amorphous InGaZnO4, O atom (bonded to 1 In, 1 Ga and 1 Zn; 3.89 Å from the defect) at interstitial H (charge -1; as H on metal; nearest metals Zn at 1.6 Å, Zn at 1.8 Å, In at 2.7 Å, In at 2.7 Å and Zn at 3.2 Å) | DFT-r2SCAN (remark: not checked against measurements; a learned potential made the glass; usually not the lowest form at this charge; includes a lasting rearrangement of the glass; without the cell's charged background, about 0.2 eV higher per unit of positive charge; with the core hole its sign may differ) | initial-state O 1s binding-energy shift (relative to its element's mean in the defect-free film) -0.01 eV | initial-state O 1s binding-energy shift (relative to the same atom without the defect) -0.02 eV